Simulation summary

formula; space group; system; method; result
Al3GaO6; Pc; -; r2SCAN; "maximum phonon frequency at Γ (simulation cell) 794.9 cm^-1; mixing enthalpy with respect to Pbcn Ga2O3 and Pbcn Al2O3 2.676 meV per atom"
Ba3Br2Cl4; Amm2; -; PBEsol; "maximum phonon frequency at Γ (simulation cell) 202.7 cm^-1; mixing enthalpy with respect to P-62m BaBr2 and P-62m BaCl2 35.29 meV per atom"
PdNi4; I4/m; -; PET-OMat-S (machine-learned potential); maximum phonon frequency at Γ (simulation cell) 265.6 cm^-1
Bi2Cs2K2Zn; R-3m; -; LDA; maximum phonon frequency at Γ (simulation cell) 263.2 cm^-1
BiTeBr; P21/m; -; r2SCAN+D3(BJ); maximum phonon frequency at Γ (simulation cell) 157.4 cm^-1
MgVBr4; P2/m; -; r2SCAN+D3(BJ); "maximum phonon frequency at Γ (simulation cell) 287.3 cm^-1; largest local magnetic moment (spin contribution) 2.698 μ_B"
Cu2MnI4; I-42m; on the lattice of Cu2CoI4; MACE-MPA-0 (machine-learned potential); maximum phonon frequency at Γ (simulation cell) 179.8 cm^-1
Ca2SSe; R-3m; -; PBEsol; maximum phonon frequency at Γ (simulation cell) 265.5 cm^-1
Ta2O5; Pmmn; -1.6% biaxial strain in the (100) plane; PBEsol; "maximum phonon frequency at Γ (simulation cell) 1025 cm^-1; strain energy 9.696 meV per atom; mean in-plane normal stress in the tension-positive convention -7.561 GPa"
Pb6S2SeTe3; Amm2; -; PET-MAD-S 1.6 (machine-learned potential); maximum phonon frequency at Γ (simulation cell) 175.6 cm^-1
F6NbV; I4/mmm; +4.5% biaxial strain in the (001) plane; r2SCAN; "maximum phonon frequency at Γ (simulation cell) 576.0 cm^-1; largest local magnetic moment (spin contribution) 2.322 μ_B; strain energy 44.48 meV per atom; mean in-plane normal stress in the tension-positive convention 8.479 GPa"
Bi2Te3; Pnma; -; rVV10; maximum phonon frequency at Γ (simulation cell) 132.6 cm^-1
V5Zr; P2/m; -; PET-OMat-S (machine-learned potential); maximum phonon frequency at Γ (simulation cell) 270.2 cm^-1
CPb2SiSn4; I-4; -; HSE06; "maximum phonon frequency at Γ (simulation cell) 531.7 cm^-1; mixing enthalpy with respect to I-42d Sn2PbSi and I-42d Sn2PbC 2.296 meV per atom"
Br4Cl2RbScZn; C2; -; HSE06; "maximum phonon frequency at Γ (simulation cell) 298.7 cm^-1; mixing enthalpy with respect to P312 RbScZnBr6 and P312 RbScZnCl6 0.477 meV per atom"
NNiSi2SrZn; F222; -; PET-OMat-S (machine-learned potential); "maximum phonon frequency at Γ (simulation cell) 983.8 cm^-1; mixing enthalpy with respect to I4/mmm SrNi2Si2N and I4/mmm SrZn2Si2N 20.82 meV per atom"